First-principles data

| Compound | Case | Theory | Remark | Energy of molecular adsorption, with negative values meaning bound [eV] |
|---|---|---|---|---|
| a-Si3N4 with 4.3 NH2/nm² and 4.3 NH/nm² | tetrakis(tert-butoxo)hafnium adsorbed on a full inhibitor layer of acetic acid (bound by AcOH + NH2* → C2H3O2* + NH3; 4.3 per nm²), in-plane cell area 1.16 nm² | HSE06-D3(BJ)//r2SCAN+rVV10 | not checked against measurements; crowded by its periodic images; one patch of a glass that a learned potential made; the slab has a lower form | -0.95 |
| bare Ru(0001) slab | RuO4 adsorbed on a full inhibitor layer of N,N-dimethylaniline (bound by PhNMe2 → C8H10N* + ½ H2; 1.9 per nm²), less one molecule per cell,, in-plane cell area 1.57 nm² | rev-vdW-DF2//r2SCAN+rVV10 | not checked against measurements | -4.16 |
| amorphous SiO2 with 4.1 OH per nm² | methoxo(methyl)bis(methylcyclopentadienyl)hafnium adsorbed on a full inhibitor layer of (dimethylamino)trimethylsilane (bound by SiMe3(NMe2) + H* → SiC3H9* + C2H7N; 2.8 per nm²), 1.45 nm² cell | r2SCAN+rVV10 | not checked against measurements; one patch of a glass that a learned potential made; the slab has a lower form | -0.70 |
| amorphous HfO2 with 6.7 OH per nm² | tetrakis(dimethylamido)hafnium adsorbed on a full inhibitor layer of pyrrole (bound by pyrrole + OH* → C4H4N* + H2O; 3.3 per nm²), 1.19 nm² cell | ωB97M-V//r2SCAN+rVV10 | not checked against measurements; one patch of a glass that a learned potential made | -1.13 |
| bare W(110) slab | HfI4 adsorbed on a full inhibitor layer of aniline (bound by aniline → C6H6N* + ½ H2; 2.0 per nm²), less one molecule per cell,, in-plane cell area 1.48 nm² | r2SCAN+rVV10 | not checked against measurements | -4.62 |
| amorphous Al2O3 with 7.2×10¹⁴ OH/cm² | Mo(CO)6 adsorbed on a full inhibitor layer of CF3COOH (bound by CF3COOH + OH* → C2O2F3* + H2O; 3.6 per nm²), in-plane cell area 1.11 nm² | HSE06-D3(BJ)//r2SCAN+rVV10 | not checked against measurements; one patch of a glass that a learned potential made; the slab has a lower form | -0.54 |